First-principles data

compound	system	theory	mean length of its Cl-Ru bonds to the surface (before the kick) [Å]	Bader effective charge of the struck chlorine atom before momentum transfer [e]	pre-recoil average Bader net charge of the ruthenium atoms bonded to it [e]
(0001) surface of ruthenium, initially bare, with 7.9 chlorine atoms added per square nanometer	recoil ejection of Cl from the surface, momentum imparted along the outward normal to the topmost atom, Cl, held to the surface by 3 Cl-Ru bonds, 0.76 nm² surface cell at 0 K	r2SCAN	2.69	-0.44	0.19